Formula	Symmetry	Theory	Electron effective mass [m_e]
orthorhombic SrH2F4	Fddd	PBEsol	0.56